## Ag6AsO8P [P23]
DFT (PBEsol) results
energy of mixing from Ag3PO4 and Ag3AsO4 in the P-43n structure: 3.019 meV/atom